Simulation summary

Compound, Functional, Remark, 0 K thermochemical threshold energy [eV]
electron-impact fragmentation of WCl2(NH2) gas into the positive ion WCl2⁺ and the negative ion NH2⁻, PBE0-D3(BJ)//ωB97X-D3(BJ), not checked against measurements, 11.71
gas-phase dissociative electron attachment e⁻ + AlCl(OEt) → AlCl + OEt⁻, r²SCAN-D4//ωB97X-D3(BJ), not checked against measurements, 1.41
the gas-phase ion-pair formation e⁻ + BiH2 → BiH⁺ + H⁻ + e⁻, PBE0-D3(BJ)//ωB97X-D3(BJ), not checked against measurements, 9.65
the gas-phase dissociative electron attachment e⁻ + BMe2(NH3) → BMe(NH3) + CH3⁻, ωB97M-V//ωB97X-D3(BJ), not checked against measurements, 3.54
gas-phase dissociative ionization e⁻ + ZnEt(SH) → ZnEt⁺ + SH + 2 e⁻, ωB97M-V//ωB97X-D3(BJ), not checked against measurements, 10.65
gas-phase dissociative electron attachment e⁻ + FeCp(SiH3)(CO) → Fe(SiH3)(CO) + Cp⁻, r²SCAN-D4//ωB97X-D3(BJ), not checked against measurements, 1.79
"dissociative electron ionisation of an isolated MgClBr molecule giving neutral MgCl, Br⁺ and 2 outgoing electrons", ωB97M-V//ωB97X-D3(BJ), not checked against measurements, 15.82
reaction AlFBr(g) + e⁻ → AlF⁺(g) + Br(g) + 2e⁻, CCSD(T)//ωB97X-D3(BJ), not checked against measurements, 11.82
gas-phase dissociative ionization e⁻ + FeCp(OH) → FeCp⁺ + OH + 2 e⁻, r²SCAN-D4//ωB97X-D3(BJ), not checked against measurements, 11.12
gas-phase dissociative electron attachment e⁻ + cyclopentanone → C5H7O (SMILES O=C1[CH]CCC1) + H⁻, B2GP-PLYP-D3(BJ)//ωB97X-D3(BJ), not checked against measurements, 3.32
gas-phase negative ion formation via e⁻ + AlCl3(PH3) → AlCl2(PH3) + Cl⁻, PBE0-D3(BJ)//ωB97X-D3(BJ), not checked against measurements, 1.54
reaction TaClBr4(g) + e⁻ → TaBr4⁺(g) + Cl(g) + 2e⁻, PBE0-D3(BJ)//ωB97X-D3(BJ), not checked against measurements, 10.42
the gas-phase ion-pair formation e⁻ + GaH3(NH3) → GaH2(NH3)⁺ + H⁻ + e⁻, PBE0-D3(BJ)//ωB97X-D3(BJ), not checked against measurements, 8.44
gas-phase ion-pair formation e⁻ + SiMe3(nPr) → SiMe3⁺ + nPr⁻ + e⁻, B2GP-PLYP-D3(BJ)//ωB97X-D3(BJ), not checked against measurements, 10.01
gas-phase negative ion formation via e⁻ + SiOCl2 → SiCl2 + O⁻, r²SCAN-D4//ωB97X-D3(BJ), not checked against measurements, 4.14
gas-phase dissociative electron attachment e⁻ + YEtCl2 → YCl2 + C2H5⁻, B2GP-PLYP-D3(BJ)//ωB97X-D3(BJ), not checked against measurements, 3.05